{"formula": "gas-phase reaction ZrEtCl3 → ZrHCl3 + C2H4", "xc": "CCSD(T)//PBE0-D3(BJ)", "remark": "not checked against measurements; the saddle lies below the separated products", "activation enthalpy at 298 K (one step) [kJ/mol]": 118.6}
{"formula": "gaseous Mo(NtBu)2(NH2)2", "xc": "PBE0-D3(BJ)", "shortest Mo-N distance (centre to ligand) [Å]": 1.732, "longest Mo-N distance (centre to ligand) [Å]": 1.961, "intrinsic atomic orbital charge on the central Mo [e]": 1.45, "Bader charge on the central Mo [e]": 2.35}
{"formula": "HfO2 in space group Pca2₁ (No. 29)", "case": "coherent (nucleation-free) switching via the tetragonal phase, (111) film, -3% biaxial strain", "xc": "DFT-LDA", "remark": "not checked against measurements; the tetragonal structure is distorted", "switching barrier [meV per formula unit]": 49.8, "spontaneous polarization (half the charge switched along c) [μC/cm²]": 62.5}
{"formula": "initially bare Cu(100), after adsorbing 7.9 O per nm²", "case": "reaction H2O(g) → O(surface) + H2(g), 1.01 nm² cell", "xc": "rev-vdW-DF2//r²SCAN+rVV10", "remark": "r2SCAN+rVV10 missed its lab check", "mean reaction energy (from zero up to this coverage) [eV]": 0.61}
{"formula": "Si-doped orthorhombic Pbcn HfO2 with 6.25% of cation sites doped", "case": "film constrained in plane to the (001) net of the polar phase, biaxially strained by 0%, own lowest-energy orientation, alloy modeled by one Hf30Si2O64 SQS", "xc": "GGA-PBEsol", "remark": "not checked against measurements", "energy relative to the polar Pca21 film [meV per formula unit]": 70.2}
{"formula": "bilayer of H-MoSTe (Te-Mo-S from the bottom) on WSe2 in AbA AbA stacking", "case": "site order bottom to top, uppercase = anion, coherently strained layers", "xc": "rev-vdW-DF2", "remark": "not checked against measurements", "electrostatic potential step (vacuum above minus below) [mV]": -1387.2}
{"formula": "CH3F on clean TiN(100)", "case": "coverage 0.86 × 10¹⁴ cm⁻², molecular state", "xc": "rev-vdW-DF2", "remark": "the same calculation in r2SCAN+rVV10 missed its lab check; the program warned about an electronic state", "adsorption energy (negative if bound) [eV]": -0.39}
{"formula": "CH2CH adsorbed on Sc/Si-terminated ScSi(010) (axes c < a < b)", "xc": "rev-vdW-DF2", "remark": "this method missed its lab check", "formation energy (against CH4(g) and H2(g)) [eV]": 1.93}
{"formula": "monoclinic (P21/c) HfO2 with Gd on 6.25% of the cation sites and Nb on 6.25% of the cation sites", "case": "stress-free, one quasi-random Hf28Gd2Nb2O64 cell", "xc": "HSE06 on r²SCAN+rVV10 geometries", "remark": "not checked against measurements; 4f levels left out", "highest filled level relative to the polar Pca21 phase's (aligned at the anions) [eV]": 0.01, "lowest empty level relative to the polar Pca21 phase's (aligned at the anions) [eV]": -0.08}
{"formula": "zinc-blende InP", "sg": "F-43m", "case": "Ti migration by the vacancy mechanism, path: the lowest for long-range travel, on In's site, paired with a vacancy of In, charge -2", "xc": "r²SCAN", "remark": "this method missed its lab check", "lowest principal value of the saddle's elastic dipole less the ground state's orientation average (positive if it expands the crystal) [eV]": -2.3, "middle principal value of the saddle's elastic dipole less the ground state's orientation average (positive if it expands the crystal) [eV]": -0.1, "highest principal value of the saddle's elastic dipole less the ground state's orientation average (positive if it expands the crystal) [eV]": 4.2}
{"formula": "the gas-phase dissociative electron attachment e⁻ + GaH2(NHMe) → GaH(NHMe) + H⁻", "xc": "ωB97M-V//ωB97X-D3(BJ)", "remark": "not checked against measurements", "thermochemical threshold energy at 0 K [eV]": 2.72}
{"formula": "2D SnS (monolayer, SnS prototype)", "case": "at +2% biaxial strain, in a form with the cell's two metals shifted opposite ways, on the polar form's lattice", "xc": "r²SCAN", "remark": "not checked against measurements", "energy relative to the polar form [meV per 4-atom cell]": 108.20}
{"formula": "α-cristobalite SiO2(101) with 4.9 single silanols per nm²", "case": "etch step (*O)SnF3 + HF(g) + H2O(g) → *OH + H2O(g) + SnF4(g) (HF breaking the last Sn-O back bond, with H2O as the proton's relay; once the site has reacted with 2 HF; Sn in place of the reacting Si atom; the site also has a dative bond to *OH), 1.63 nm² cell", "xc": "HSE06-D3(BJ)//r²SCAN+rVV10", "remark": "r2SCAN+rVV10 missed its lab check on barriers; a barrierless path may exist; a higher saddle may lie on the way; the saddle covers only a later part of the step", "transition-state energy (relative to the separated reactants) [eV]": -0.41}
{"formula": "diamond cubic Si", "sg": "Fd-3m", "case": "V on Si's site, charge -1, 2 unpaired electrons", "xc": "r²SCAN", "distance from V to Si (the 4 nearest Si) [Å]": 2.43, "stretching force constant between V and Si (the 4 nearest Si) [eV/Å²]": 8.0}
{"formula": "the gas-phase dissociative electron attachment e⁻ + MoOCl(OtBu) → MoCl(OtBu) + O⁻", "xc": "PBE0-D3(BJ)//ωB97X-D3(BJ)", "remark": "not checked against measurements", "thermochemical threshold energy at 0 K [eV]": 5.16}
{"formula": "bilayer of α-In2Se3 (fourfold side up) on α-In2Se3 (fourfold side down) in AbBcA AcBbA stacking", "case": "biaxial strain of -4%, stacking sequence read from the bottom up, capital letters denote anions", "xc": "rev-vdW-DF2", "remark": "not checked against measurements; a layer's own planes slip at some shifts, so it may keep its form only by symmetry; sensitive to the choice of valence shells", "energy relative to AbBcA BaCcB stacking [meV per unit cell]": 88.61, "interlayer spacing between the facing atomic planes [Å]": 3.742}
{"formula": "Si substituting for Ga, with H added, near the a-Al2O3/a-InGaZnO4 interface", "case": "2.1 Å from interface 1 on the amorphous InGaZnO4 side", "xc": "HSE", "remark": "one site in one model", "net spin moment (charge state +2) [μB]": 0.00}
{"formula": "reaction Al(N(CH3)2)(Cp)* → Al(Cp)* + N(CH3)2* on Al-terminated Al3Ti(110)", "xc": "rev-vdW-DF2", "Al-N distance in the transition state (breaking bond) [Å]": 3.27, "magnitude of the transition state's imaginary frequency (rigid slab) [cm-1]": 45, "net Bader charge on the adsorbate in the transition state [e]": -0.76, "zero-point correction to the forward barrier [eV]": -0.03}
{"formula": "gaseous InHF⁻", "case": "singlet, anion of: fluorohydridoindium", "xc": "ωB97X-D3(BJ)", "In-H distance [Å]": 1.903, "In-F distance [Å]": 2.091, "F-In-H angle [degrees]": 94}
{"formula": "Si2N2O", "sg": "Cmc2_1", "case": "substitutional Cu impurity at the Si site (Cu_Si), charge +1, spin 2, about C1 symmetry, nucleus: Si with 1 O at 1.61 Å and 3 N at 1.70 to 1.76 Å, 3.0 Å from the atom with the most spin", "xc": "DD-PBE0 on HSE06 geometries", "net spin on the atom (in its Voronoi cell) [electrons]": 0.000}
{"formula": "electron-impact ion-pair formation from gas-phase CFI giving CI⁺ and F⁻", "xc": "CCSD(T)//ωB97X-D3(BJ)", "remark": "not checked against measurements", "thermochemical threshold energy at 0 K [eV]": 9.90}
{"formula": "RhCl2 adsorbed on Rh(211)", "xc": "RPBE//rev-vdW-DF2", "remark": "the same calculation in rev-vdW-DF2 missed its lab check", "formation energy (against Rh(s), HCl(g) and H2(g)) [eV]": -1.46}
{"formula": "W(CO)5 + H2O → WH(OH)(CO)5 (gas phase, oxidative addition)", "xc": "CCSD(T)//ωB97X-D3(BJ)", "remark": "the same calculation in ωB97M-V missed its lab check on transition metals' reaction enthalpies", "reaction enthalpy at 298 K [kJ/mol]": -23.0}
{"formula": "missing Se atom in free-standing puckered monolayer SnSe", "xc": "r²SCAN+rVV10 + SOC", "remark": "one charge is never the lowest in HSE06 (negative U); such values missed their lab check", "transition level above valence band (0/-1) [eV]": 1.04, "transition level below conduction band (0/-1) [eV]": 0.27, "transition level relative to the vacuum level (0/-1) [eV]": -3.61}